* La5B2N6 in C2/m, (310) surface: DFT-r2SCAN work function Φ 2.06 eV